DFT results

Crystal & Symmetry & Functional & Remark & ω_max(Γ) [cm⁻¹] \\
\hline
intermetallic La6Cu2ZnAg3 & I4mm, tetragonal & SevenNet-l3i5 (machine-learned potential) & without LO-TO splitting & 98 \\
Cs3AlF6 (cesium aluminum fluoride) & I4/mmm, tetragonal & SevenNet-l3i5+D3(BJ) (machine-learned potential) & without LO-TO splitting & 578 \\